surface obtained by adding 6.1 Cl atoms per nm² to bare Cu(111), recoil ejection of CuCl from the surface, outward-normal kick to the whole CuCl group incl. shared ligands, 9 Cu-Cu and 2 Cl-Cu bonds to the surface, Cu 1.86 Å below the highest atom, 0.66 nm² cell, 0 K, single trajectory at 6.766 eV recoil by r²SCAN molecular dynamics => vertical displacement of CuCl at 125.63 fs 3.55 angstrom, vertical displacement of CuCl at 147.58 fs 4.02 angstrom, vertical displacement of CuCl at 176.81 fs 4.57 angstrom, vertical displacement of CuCl at 203.26 fs 5.00 angstrom, vertical displacement of CuCl at 243.45 fs 5.52 angstrom, vertical displacement of CuCl at 292.35 fs 6.02 angstrom